Crystal  Space group  Method  Real relative permittivity (n² − k²) at 633 nm  Optical dielectric constant (imaginary part, 633 nm)
La2Cu2Sn3  Cmcm  r²SCAN  2.7  22
Sc2PtZn16  R3m, No. 160  r²SCAN  -0.64  20
Ti4ZnAl5  P4/m, No. 83  r²SCAN  -0.59  19
La5PSe4  I4/mmm, No. 139  r2SCAN+rVV10  1.0  2.6
Fr2EuF4  I4/mmm, No. 139  r²SCAN  2.3  0.48
ZnTi6N4  Cmcm, No. 63  r²SCAN  -2.5  21
La3Ni2PtZn3  P-62m, No. 189  r²SCAN  -3.6  16
Ti3Mn3Ge2Si  P-62m  r²SCAN  -0.01  24
La4AgGa12  Im-3m, No. 229  r²SCAN  -8.3  30
CaZnAl3  I-4m2, No. 119  r²SCAN  6.5  31
Sc2FeB6  Pbam  r²SCAN  9.8  18
Mg2RhIn2  I41/amd, No. 141  r²SCAN  -8.9  17